Calculated properties

Q: What does PBEsol give for GaAlAs2 in P3m1, #156?
A: The calculated bandgap energy is 0.52 eV.